Calculated properties

| Formula | Case | Functional | Remark | O K-edge onset energy (σ = 0.25 Mb) [eV] | Centre of gravity of the oxygen K-edge X-ray absorption spectrum over 528–548 eV [eV] | O K-edge XAS peak position (1st of 2 peaks) [eV] | Energy of the 2nd of 2 peaks in the O K-edge XANES [eV] |
|---|---|---|---|---|---|---|---|
| low-density amorphous InGaZnO4 (5.53 g/cm³) | O atom (neighbours Ga at 1.85 Å (which has 4 O), Zn at 1.87 Å (3 O), Ga at 2.13 Å (5 O), In at 2.28 Å (6 O)), defect-free, quenched sample 3, 1 eV broadening, energy scale calibrated to ZnO's measured peak | r2SCAN with half a core hole | such values missed their lab check; a learned potential made the glass | 532.79 | 539.19 | 534.5 | 538.8 |